Calculated properties

1. Nb (space group Fd-3m): GGA-PBEsol Poisson's ratio (Voigt–Reuss–Hill average) 0.375, speed of sound (longitudinal, polycrystalline) 5.426 km/s, speed of sound (shear waves, polycrystal) 2.427 km/s, θD from the mean sound velocity 309.8 K [observed: Nb (Im-3m): Debye temperature 277 K (low-temperature limit); Nb (bcc, Im-3m): longitudinal speed of sound 5100 m/s (293 K); Nb (cubic, Im-3m): Poisson's ratio 0.3951 (298 K), transverse speed of sound 2.149 km/s (0 K)]
2. Mn2GeSe4 (space group I-42m): r²SCAN (remark: doubtful: it relaxed to a cell whose proportions differ from the given one's by over 8%) Poisson's ratio (Voigt–Reuss–Hill average) 0.313, speed of sound (longitudinal, polycrystalline) 3.313 km/s, speed of sound (shear waves, polycrystal) 1.729 km/s, θD from the mean sound velocity 193.4 K
3. SnSeTe (space group I212121): WC calculated E_gap 1.04 eV
4. Sn4TeS7 (space group P3m1), +3% biaxial strain parallel to (0001), zero out-of-plane strain: rVV10 elastic strain energy 17.37 meV atom⁻¹, average in-plane stress (tensile positive) 3.463 GPa
5. SrAuO2 (space group C2/m): MACE-MPA-0 (machine-learned potential) E_f -1.64 eV per atom
6. NaAg2AlCl6 (space group R3), biaxial ε∥ = +0.8%, (10-10) plane: r²SCAN CBM effective mass 0.37 m₀
7. Li2AgAsI6 (space group R-3), external pressure of 2 GPa: B3PW91 calculated lowest direct bandgap 3.122 eV
8. alpha-molybdenum monoboride: r²SCAN DOS within ~0.2 eV of EF 0.312 states/eV per atom